First-principles data

| Crystal | Symmetry | Case | Functional | net magnetization [μB per atom] |
|---|---|---|---|---|
| Fe3Co2Ni | P4/mmm | +3% uniaxial strain along [001] | DFT-r2SCAN | 2.19 |
| AgCo | P-6m2 | under uniaxial strain of -2.4% in the [11-20] direction | DFT-PBEsol | 0.84 |
| AsCr<sub>2</sub> | P4/nmm | (001) plane strained biaxially by -1% | DFT-PBE | 0.00 |
| MnPb<sub>4</sub>S<sub>2</sub>Te<sub>3</sub> | C2/m | - | DFT-PBEsol | 0.50 |
| CoNi<sub>6</sub>Pd | R-3m | - | DFT-PBEsol | 0.69 |
| NbIrCoNi | Pmmm | - | DFT-r2SCAN | 0.22 |
| N<sub>2</sub>VZr | P4/mmm | - | DFT-PBEsol | 0.21 |
| CMo<sub>2</sub>N<sub>3</sub>Ti<sub>2</sub> | P3m1 | - | DFT-r2SCAN | 0.19 |
| manganese tetraboride | Immm | collinear AFM, moments changing sign from one (110) plane to the next | DFT-PBEsol | 0.00 |
| CaCu5-type Ni<sub>5</sub>Y | - | under biaxial strain of +3% in the (0001) plane, other dimensions fixed | DFT-PBEsol | 0.24 |
| trigonal ReTaSe$_3$Te | P3m1 | at 3 gigapascals | SCAN | 0.01 |
| AlCrLa<sub>2</sub>O<sub>6</sub> | R-3 | - | rSCAN | 0.30 |